Computed values

the reaction SiClCH3* → CH3* + SiCl* on Ru/Si-terminated CsCl-type RuSi(110) by optB88-vdW//rev-vdW-DF2 (remark: not checked against measurements) -> surface reaction energy ΔE, each adsorbate in its own cell 0.80 eV
M-phase (P21/c) Hf$_{0.5}$Zr$_{0.5}$O$_{2}$ ($\bar{1}$11) film with 5 layers of metal ions and vacuum on both sides, interleaved Hf and Zr planes, top and bottom surfaces each with 3 HCl adsorbed per 44 Å² cell by r2SCAN+rVV10 (remark: not checked against measurements) -> bond length averaged over cation layer 1 as counted from each of the two surfaces 2.175 Å, bond length averaged over cation layer 2 as counted from each of the two surfaces 2.131 Å, bond length averaged over cation layer 3 as counted from each of the two surfaces 2.133 Å
oxygen vacancy (V_O) in amorphous indium zinc oxide with In:Zn = 5:1, simulation cell of 174 atoms, sample ID 1 by DD-PBE0 + transition-state theory with r2SCAN prefactors (remark: a learned potential made the glass; not checked against measurements) -> base-10 logarithm of the defect diffusivity in cm²/s at 100 °C, Fermi energy at the conduction band edge, with trapping at charge 0 -18.2, base-10 logarithm of the defect diffusivity in cm²/s at 200 °C, Fermi energy at the conduction band edge, with trapping at charge 0 -14.7, base-10 logarithm of the defect diffusivity in cm²/s at 300 °C, Fermi energy at the conduction band edge, with trapping at charge 0 -12.4, base-10 logarithm of the defect diffusivity in cm²/s at 400 °C, Fermi energy at the conduction band edge, with trapping at charge 0 -10.9
Ru(0001) (clean surface), Cl atom (bonded to Hf, and to 2 Ru of the surface; one of 2 alike) of intact adsorbed HfCp2Cl2, adsorbed at a surface density of 0.99 × 10¹⁴ per cm² by RPBE ΔSCF on r2SCAN+rVV10 geometries (remark: not checked against measurements; at best metastable, as a reacted form is lower) -> core-level Cl 2p3/2 binding-energy shift (relative to Cl bonded to Hf in gaseous HfCp2Cl2, after adding the adsorbate-free surface's work function) -0.02 eV